According to RPBE, the fcc Cu(111) / 3 S atoms per nm² / fcc Cu(111) junction (listed from the bottom up, close-packed rows parallel, the two leads twinned) (remark: the same calculation in r2SCAN missed its lab check; an idealized interface) has a separation energy per unit area at the weakest plane of 1.65 J/m^2.

According to GGA-PBEsol, the Σ9 (110) twist grain boundary in bcc W (remark: not checked against measurements) has a work of separation into two free surfaces of 5.64 J/m^2.

At the GGA-PBEsol level, fcc-Rh(111)/O/fcc-Rh(111) with an interfacial O areal density of 14.2 nm⁻² (listed from the bottom up, close-packed rows parallel, the two leads twinned) (remark: the same calculation in r2SCAN missed its lab check; an idealized interface; a lower structure may exist) shows a separation energy per unit area at the weakest plane of 1.17 J/m^2.

According to GGA-PBEsol, the Σ5 (310)[001] symmetric tilt grain boundary in bcc Fe (remark: not checked against measurements) has a work of separation into two free surfaces of 4.36 J/m^2.

At the GGA-PBEsol level, the (31-42) twin boundary in WC-type MoP (remark: not checked against measurements) shows a work of separation into two free surfaces of 3.18 J/m^2.

According to RPBE, the Σ3 (110) twist grain boundary in CsCl-type NiAl (remark: not checked against measurements) has a work of separation into two free surfaces of 2.43 J/m^2.

According to r²SCAN, the Σ11 (554)/(-1-18)[1-10] asymmetric tilt grain boundary in bcc Mo (remark: not checked against measurements) has a work of separation into two free surfaces of 4.54 J/m^2.

At the r²SCAN level, the (30-32) twin boundary in WC-type TaN (remark: not checked against measurements; a lower structure may exist; the cut leaves faces that lie above the crystal's plain ones) shows a work of separation into two free surfaces of 4.42 J/m^2.